Computed values

When a Hf atom (bonded to 6 O at 1.96 to 2.45 Å; 5.5 Å into the amorphous HfO2 from the electrode's outer plane) in a stack of TiN(001)/a-HfO2/TiN(001) stack with 5.2 extra O atoms per nm² is calculated with PBEsol ΔSCF on r2SCAN geometries (remark: atoms' shifts narrowly missed their lab check; one small model of the interface; the stack has a lower, rebuilt form; the oxide's binding energies are probably too high), the difference of the Hf 4f binding energy from that of gaseous HfF4 (the solid's counted from the Fermi level, and the gas's from the vacuum level) is -8.86 eV.